Calculated properties

At the r²SCAN on HSE06 geometries level, Hf-site Al neighboring Hf-site Sc (AlHf–ScHf) in monoclinic HfO$_2$ (space group P2$_1$/c) (charge -1, spin 1/2, about C1 symmetry, nucleus: Sc with 7 O at 2.04 to 2.76 Å, part of the defect, 2.76 Å from the atom with the most spin) (remark: transition-metal guests' couplings missed their lab check; this charge is never the stable one) shows an isotropic ⁴⁵Sc hyperfine coupling a of 2.90 MHz and an axial ⁴⁵Sc hyperfine coupling b (A∥ = a + 2b) of 2.19 MHz.